Computed values

## Ba<sub>2</sub>PdIrO<sub>6</sub> in I4/m, 193Ir Mössbauer spectrum
r2SCAN results
electric quadrupole splitting at the iridium nucleus: -2.97 mm/s
Ir-site V<sub>zz</sub>: -19.2 ×10²¹ V/m²
EFG asymmetry parameter η at the Ir site: 0.01

## PtCu<sub>4</sub>Au in Pmmm, 197Au Mössbauer spectrum
r2SCAN results
electric quadrupole splitting at the gold nucleus: -0.99 mm/s
Au-site V<sub>zz</sub>: -8.21 ×10²¹ V/m²
EFG asymmetry parameter η at the Au site: 0.93

## Sr<sub>2</sub>AuAl<sub>6</sub>Si<sub>4</sub> in R-3m, 197Au Mössbauer spectrum
r2SCAN results
electric quadrupole splitting at the gold nucleus: -0.74 mm/s
Au-site V<sub>zz</sub>: -6.94 ×10²¹ V/m²
EFG asymmetry parameter η at the Au site: 0.00

## Dy<sub>3</sub>Ir<sub>4</sub>Ge<sub>13</sub> in Pm-3n, 193Ir Mössbauer spectrum
r2SCAN results
electric quadrupole splitting at the iridium nucleus: 0.89 mm/s
Ir-site V<sub>zz</sub>: 5.76 ×10²¹ V/m²
EFG asymmetry parameter η at the Ir site: 0.00

## Zr2FeIr in P4/mmm, 193Ir Mössbauer spectrum
r2SCAN results
electric quadrupole splitting at the iridium nucleus: -1.57 mm/s
Ir-site V<sub>zz</sub>: -10.2 ×10²¹ V/m²
EFG asymmetry parameter η at the Ir site: 0.00

## La2Ni3IrAs4 in P-4m2, 193Ir Mössbauer spectrum
r2SCAN results
electric quadrupole splitting at the iridium nucleus: -2.02 mm/s
Ir-site V<sub>zz</sub>: -13.1 ×10²¹ V/m²
EFG asymmetry parameter η at the Ir site: 0.00

## Ba<sub>2</sub>SrAu<sub>2</sub> in P4/mbm, 197Au Mössbauer spectrum
r2SCAN results
electric quadrupole splitting at the gold nucleus: -0.27 mm/s
Au-site V<sub>zz</sub>: -2.26 ×10²¹ V/m²
EFG asymmetry parameter η at the Au site: 0.88

## CsAuSe<sub>2</sub> in P4/mbm, 197Au Mössbauer spectrum
r²SCAN+rVV10 results
electric quadrupole splitting at the gold nucleus: 2.23 mm/s
Au-site V<sub>zz</sub>: 20.2 ×10²¹ V/m²
EFG asymmetry parameter η at the Au site: 0.49

## Sr<sub>3</sub>AuGe<sub>3</sub> in C2/m, 197Au Mössbauer spectrum
r2SCAN results
electric quadrupole splitting at the gold nucleus: 4.55 mm/s
Au-site V<sub>zz</sub>: 42.8 ×10²¹ V/m²
EFG asymmetry parameter η at the Au site: 0.07

## Rb<sub>2</sub>AuVSe<sub>4</sub> in Fddd, 197Au Mössbauer spectrum
r²SCAN+rVV10 results
electric quadrupole splitting at the gold nucleus: -1.25 mm/s
Au-site V<sub>zz</sub>: -11.7 ×10²¹ V/m²
EFG asymmetry parameter η at the Au site: 0.15

## Ag<sub>3</sub>Au in Pmmn, 197Au Mössbauer spectrum
r2SCAN results
electric quadrupole splitting at the gold nucleus: -0.05 mm/s

## SrIr2Zn in R-3m, 193Ir Mössbauer spectrum
r2SCAN results
electric quadrupole splitting at the iridium nucleus: 1.93 mm/s
Ir-site V<sub>zz</sub>: 12.5 ×10²¹ V/m²
EFG asymmetry parameter η at the Ir site: 0.00

## ScCoIr<sub>2</sub>Ga<sub>4</sub> in R-3m, 193Ir Mössbauer spectrum
r2SCAN results
electric quadrupole splitting at the iridium nucleus: 0.19 mm/s
Ir-site V<sub>zz</sub>: 1.17 ×10²¹ V/m²
EFG asymmetry parameter η at the Ir site: 0.53

## SrRuIrAs<sub>2</sub> in I-4m2, 193Ir Mössbauer spectrum
r2SCAN results
electric quadrupole splitting at the iridium nucleus: 1.99 mm/s
Ir-site V<sub>zz</sub>: 12.9 ×10²¹ V/m²
EFG asymmetry parameter η at the Ir site: 0.00

## AuRhCl<sub>4</sub> in C2/c, 197Au Mössbauer spectrum
r²SCAN+rVV10 results
electric quadrupole splitting at the gold nucleus: -4.05 mm/s
Au-site V<sub>zz</sub>: -38.2 ×10²¹ V/m²
EFG asymmetry parameter η at the Au site: 0.06

## Ba6RhAu2 in P21/c, 197Au Mössbauer spectrum
r2SCAN results
electric quadrupole splitting at the gold nucleus: -0.88 mm/s
Au-site V<sub>zz</sub>: -8.14 ×10²¹ V/m²
EFG asymmetry parameter η at the Au site: 0.35

## Ba<sub>2</sub>IrInN in P4/mmm, 193Ir Mössbauer spectrum
r²SCAN+rVV10 results
electric quadrupole splitting at the iridium nucleus: -9.04 mm/s
Ir-site V<sub>zz</sub>: -58.6 ×10²¹ V/m²
EFG asymmetry parameter η at the Ir site: 0.00

## Ca<sub>3</sub>AuAl<sub>3</sub>Si<sub>2</sub> in P-62m, 197Au Mössbauer spectrum
r2SCAN results
electric quadrupole splitting at the gold nucleus: 0.16 mm/s
Au-site V<sub>zz</sub>: 1.49 ×10²¹ V/m²
EFG asymmetry parameter η at the Au site: 0.00

## Y<sub>3</sub>Mg<sub>3</sub>Ir<sub>2</sub>Ga in P-62m, 193Ir Mössbauer spectrum
r2SCAN results
electric quadrupole splitting at the iridium nucleus: 2.04 mm/s
Ir-site V<sub>zz</sub>: 13.2 ×10²¹ V/m²
EFG asymmetry parameter η at the Ir site: 0.00

## SrRuIrP<sub>2</sub> in I-4m2, 193Ir Mössbauer spectrum
r2SCAN results
electric quadrupole splitting at the iridium nucleus: 2.30 mm/s
Ir-site V<sub>zz</sub>: 14.9 ×10²¹ V/m²
EFG asymmetry parameter η at the Ir site: 0.00

## Ba<sub>2</sub>AuSn in P4/mmm, 197Au Mössbauer spectrum
r2SCAN results
electric quadrupole splitting at the gold nucleus: 0.22 mm/s
Au-site V<sub>zz</sub>: 2.12 ×10²¹ V/m²
EFG asymmetry parameter η at the Au site: 0.00

## IrZn8Ga2 in C2/m, 193Ir Mössbauer spectrum
r2SCAN results
electric quadrupole splitting at the iridium nucleus: 1.82 mm/s
Ir-site V<sub>zz</sub>: 11.5 ×10²¹ V/m²
EFG asymmetry parameter η at the Ir site: 0.39

## Ti<sub>2</sub>NbAu in P4/mmm, 197Au Mössbauer spectrum
r2SCAN results
electric quadrupole splitting at the gold nucleus: 2.56 mm/s
Au-site V<sub>zz</sub>: 24.2 ×10²¹ V/m²
EFG asymmetry parameter η at the Au site: 0.00

## Co<sub>2</sub>IrPt in R-3m, 193Ir Mössbauer spectrum
r2SCAN results
electric quadrupole splitting at the iridium nucleus: -0.43 mm/s
Ir-site V<sub>zz</sub>: -2.80 ×10²¹ V/m²
EFG asymmetry parameter η at the Ir site: 0.00